| crystal | space group | case | theory | remark | result |
|---|---|---|---|---|---|
| isolated slab with 8 metal-atom layers built from bulk ferroelectric Pca21 HfO2 in the (001) orientation | - | polar axis c, 1×2 cell, with 1 × (O²⁻ added on the positive face and O²⁻ taken off on the negative face) per 52 Å² cell | one-shot HSE06 on r2SCAN+rVV10 orbitals and geometries | not checked against measurements; rough, as the bare film leaves this phase | reaction energy per pair of charges placed on the surfaces, relative to the clean slab (negative if favourable) 4.087 eV |
| GaN | #186 | Be_Ga at the (11-20) prismatic stacking fault, with a shift of 1/2[1-101], charge -1 | HSE06 on r2SCAN geometries | not checked against measurements | ΔE_seg (site adjacent to the fault plane, nearest position, negative = segregation favored) -0.089 eV |
| gaseous RuO2H | - | name: hydridodioxoruthenium | PBE0-D3(BJ)//ωB97X-D3(BJ) | not checked against measurements | vertical ionisation energy (VIE) 10.64 eV; adiabatic IE with rearrangement upon ionization 8.78 eV; electron affinity at the fixed neutral geometry 2.51 eV; adiabatic electron affinity EA_ad 2.79 eV; anion vertical detachment energy 2.82 eV |
| P21/c Hf0.5Zr0.5O2 with 12.5% of the cations replaced by Ti | - | stress-free, one quasi-random Hf14Zr14Ti4O64 cell | HSE06 | not checked against measurements | smallest of the three pseudocubic lattice parameters 5.096 Å; intermediate pseudocubic lattice parameter 5.149 Å; length of the longest pseudocubic cell edge 5.290 Å |
| HF attack on cluster-modeled low-k organosilicate (Si(CH3)2(OH)-OSi(OH)3) in water with Si-O bond rupture | - | 3 further explicit waters, etchant at 1 mol/L, associative path | LC-ωPBE-D3(BJ)/SMD//B3LYP-D4 | this method missed its lab check | Gibbs free energy of association of the separated reactants into the reactant complex at 25 °C 13.6 kJ mol⁻¹; first transition-state free energy referenced to the reactants at infinite separation (silicon–fluorine bond formation, 25 °C) 88.1 kJ mol⁻¹; ΔG(separated reactants → intermediate adduct) at 25 °C 72.6 kJ mol⁻¹; G_rel of transition state 2 (H transfer and Si–O bond rupture, 25 °C, zero at the isolated reactants) 81.3 kJ mol⁻¹; G(product complex) − G(separated reactants) at 25 °C 14.5 kJ mol⁻¹ |
| amorphous Ta2O5 surface with an OH density of 4.7 nm⁻² | - | tetrakis(dimethylamido)hafnium adsorbed on a full inhibitor layer of butanethiol (bound by BuSH + OH* → C4H9S* + H2O; 3.1 per nm²), 1.27 nm² cell | HSE06-D3(BJ)//r2SCAN+rVV10 | not checked against measurements; one patch of a glass that a learned potential made; the slab has a lower form | molecular E_ads, negative for exothermic adsorption -1.52 eV |
| gas-phase reaction Sn(OtBu)4 + H2S → Sn(OtBu)3(SH) + tBuOH | - | - | transition-state theory on r2SCAN-D4//PBE0-D3(BJ) | not checked against measurements; the barrier from the reactants' complex may be much higher | base-10 logarithm of the per-molecule reaction rate in s⁻¹ at 200 °C and p(co-reactant) = 100 Pa 0.3; base-10 logarithm of the per-molecule reaction rate in s⁻¹ at 300 °C and p(co-reactant) = 100 Pa 0.7; base-10 logarithm of the per-molecule reaction rate in s⁻¹ at 400 °C and p(co-reactant) = 100 Pa 0.9 |
| V_O in a-Ga2O3 | - | mean over sites | HSE06 + transition-state theory with r2SCAN prefactors | a learned potential made the glass; not checked against measurements | log10 rate constant (s⁻¹) at 100 °C for the lowest-barrier vacancy migration step, q = +2 5.0; log10 rate constant (s⁻¹) at 250 °C for the lowest-barrier vacancy migration step, q = +2 7.3; log10 rate constant (s⁻¹) at 400 °C for the lowest-barrier vacancy migration step, q = +2 8.5 |